Formula, Space group, Functional, Cell volume per atom [A^3/atom]
LaMgTe2, Amm2, r2SCAN+rVV10, 30.4